First-principles data

WReS4 (Cm) | PBE+D3(BJ) | density of states within about 0.2 eV of the Fermi level: 0.434 states/eV per atom
trigonal Al₂Mo₃Ti₃C₄ (P3̄m1) | LAK (remark: doubtful: it includes the strain energy of another functional's geometry) | formation energy: -0.54 eV per atom